## ε-InSe (space group P-6m2)
PBE+D3(BJ) results
cell volume per atom: 29 Å^3/atom

## ordered Sr0.5Ca0.5S0.5Te0.5 (space group R3m, no. 160), (11-20) facet, film 6.6 angstroms in thickness
PW91 results
remark: doubtful: it includes the strain energy of another functional's geometry
γ_surf: 0.8 J m-2

## Cs2SnI6 (space group Fm-3m), (111) surface, 13.3 Å film
GGA-PBE results
remark: doubtful: it includes the strain energy of another functional's geometry
γ_surf: 0.1 J m-2

## In2AlSb3 (space group P3m1, no. 156)
PBE+D3 results
calculated energy separation between the highest filled and lowest empty states: 0.065 eV

## ordered LiTa0.5Nb0.5O3 (space group Amm2, no. 38)
GGA-PBEsol results
formation energy per atom: -2.5 eV atom⁻¹

## BiSbSe2Te (space group R3m, no. 160), nanosheet, 3 ML
GGA-PBE results
E_vac − E_VBM: 5.2 eV

## LiP5 (space group Pna2_1, no. 33), (100) facet, film 15.8 angstroms in thickness
GGA-PBE results
mean nearest-neighbor separation: 2.274 Å
film thickness measured between the outermost atomic centers: 14.49 Å
shortest interatomic distance: 2.193 Å

## Al2InP2As (space group Cm, no. 8)
MACE-MPA-0 (machine-learned potential) results
formation energy per atom: -0.4 eV atom⁻¹